{"formula": "the reaction Al(N(CH3)2)(Cp)* → Al(Cp)* + N(CH3)2* on Al-terminated RuAl(100)", "xc": "optB88-vdW//rev-vdW-DF2", "remark": "this method puts whole depositions too far uphill", "reaction energy for separately adsorbed reactants and products [eV]": 0.86}